Formula & Space group & Method & Remark & Energy relative to the ordered I41/amd structure [meV per atom] \\
\hline
La2BiTe & Pmmn & HSEsol & doubtful: it includes the strain energy of another functional's geometry & 4.690 \\